Calculated properties

According to SevenNet-0 (machine-learned potential), Pd₂WHfSi₂ [Pmn2₁, orthorhombic] has a shear modulus (Hill average) of 45.84 GPa, a Young's modulus (Hill average) of 127.6 GPa, a highest zone-centre vibration of the computed cell of 354.9 cm⁻¹, a Poisson's ratio (Hill average) of 0.392, a longitudinal speed of sound in a polycrystal of 4.751 km/s and a transverse speed of sound in a polycrystal of 2.002 km/s.

At the PET-OMat-S (machine-learned potential) level, LaYFe2CSi2 [Cm] shows a shear modulus (Hill average) of 61.04 GPa, a Young's modulus (Hill average) of 153.1 GPa, a highest zone-centre vibration of the computed cell of 822.1 cm⁻¹, an energy of mixing from Y2Fe2CSi2 and La2Fe2CSi2 in the C2/m structure of 22.10 meV/atom, a Poisson's ratio (Hill average) of 0.254 and a longitudinal speed of sound in a polycrystal of 5.619 km/s.

According to PBEsol, Y3MoO6 [R-3] has a shear modulus (Hill average) of 52.20 GPa, a Young's modulus (Hill average) of 141.3 GPa, an elastic constant C11 of 253.8 GPa and an elastic constant C12 of 117.2 GPa.

At the SevenNet-0 (machine-learned potential) level, TaMoRu5Co [I4mm] shows a shear modulus (Hill average) of 35.99 GPa, a Young's modulus (Hill average) of 103.2 GPa, a highest zone-centre vibration of the computed cell of 209.3 cm⁻¹, an energy of mixing from Ta2Ru5Co and Mo2Ru5Co in the P4/mmm structure of 14.17 meV/atom, a Poisson's ratio (Hill average) of 0.434 and a longitudinal speed of sound in a polycrystal of 5.028 km/s.